{"formula": "bare MgO(100)", "case": "ordered monolayer of the phosphonic acid C10H6F17O3P (R-PO(OH)2 → RPO3H* + H*, R = 1H,1H,2H,2H-perfluorodecyl, H* on a surface anion)", "xc": "optB88-vdW on rev-vdW-DF2 geometries", "remark": "not checked against measurements; a small difference, which magnifies errors; at one density or more, protons moved, so the layer isn't quite the equation's product; at one density or more, the molecules pull a cation off the surface, and may etch it", "differential reaction energy per molecule from 3.25 to 3.79 molecules/nm² (negative = favorable) [eV]": -5.7}
{"formula": "uncoated hexagonal La2O3 (0001)", "case": "ordered monolayer of the sulfonic acid C8H18O3S (R-SO3H → RSO3* + H*, R = octyl, H* on a surface anion)", "xc": "rev-vdW-DF2", "remark": "not checked against measurements; a small difference, which magnifies errors; at one density or more, includes a rearrangement of the surface", "differential reaction energy per molecule from 2.99 to 3.74 molecules/nm² (negative = favorable) [eV]": -3.2, "differential reaction energy per molecule from 3.74 to 4.99 molecules/nm² (negative = favorable) [eV]": -0.3}
{"formula": "pristine m-ZrO2(-111)", "case": "ordered monolayer of the amine C10H6F17N (R-NH2 → RNH2*, R = 1H,1H,2H,2H-perfluorodecyl)", "xc": "optB88-vdW on rev-vdW-DF2 geometries", "remark": "not checked against measurements; a small difference, which magnifies errors", "differential reaction energy per molecule from 2.25 to 3.38 molecules/nm² (negative = favorable) [eV]": -1.8}
{"formula": "pristine (110) surface of rutile GeO2", "case": "ordered monolayer of the carboxylic acid C7H6O2 (R-COOH → RCOO* + H*, R = phenyl, H* on a surface anion)", "xc": "rev-vdW-DF2", "remark": "not checked against measurements; sensitive to the slab's thickness; a small difference, which magnifies errors", "differential reaction energy per molecule from 2.80 to 3.74 molecules/nm² (negative = favorable) [eV]": -1.9, "differential reaction energy per molecule from 3.74 to 4.20 molecules/nm² (negative = favorable) [eV]": -1.3}
{"formula": "bare tetragonal SrTiO3(001), SrO-ended", "case": "ordered monolayer of the sulfonic acid C4H10O3S (R-SO3H → RSO3* + H*, R = butyl, H* on a surface anion)", "xc": "rev-vdW-DF2", "remark": "not checked against measurements; a small difference, which magnifies errors", "differential reaction energy per molecule from 2.20 to 3.30 molecules/nm² (negative = favorable) [eV]": -2.9, "differential reaction energy per molecule from 3.30 to 4.95 molecules/nm² (negative = favorable) [eV]": -1.8}
{"formula": "Cu(100) (clean surface)", "case": "ordered monolayer of C6H6O (R-OH → RO* + ½ H2, R = phenyl)", "xc": "BEEF-vdW on rev-vdW-DF2 geometries", "remark": "not checked against measurements; a small difference, which magnifies errors", "differential reaction energy per molecule from 3.94 to 4.51 molecules/nm² (negative = favorable) [eV]": -0.5, "differential reaction energy per molecule from 4.51 to 5.26 molecules/nm² (negative = favorable) [eV]": 0.6}
{"formula": "Pd(111) (clean surface)", "case": "ordered monolayer of the phosphonic acid C10H6F17O3P (R-PO(OH)2 → RPO3H* + ½ H2, R = 1H,1H,2H,2H-perfluorodecyl)", "xc": "r2SCAN+rVV10 on rev-vdW-DF2 geometries", "remark": "not checked against measurements; r2SCAN+rVV10's magnetism here may be an artefact; a small difference, which magnifies errors", "differential reaction energy per molecule from 3.05 to 3.81 molecules/nm² (negative = favorable) [eV]": -1.9}
{"formula": "bare Ir(111)", "case": "ordered monolayer of the phosphonic acid C2H7O3P (R-PO(OH)2 → RPO3H* + ½ H2, R = ethyl)", "xc": "optB88-vdW on rev-vdW-DF2 geometries", "remark": "not checked against measurements; a thicker slab probably binds a little more strongly; a small difference, which magnifies errors", "differential reaction energy per molecule from 3.93 to 4.49 molecules/nm² (negative = favorable) [eV]": -1.1, "differential reaction energy per molecule from 4.49 to 5.24 molecules/nm² (negative = favorable) [eV]": -1.3}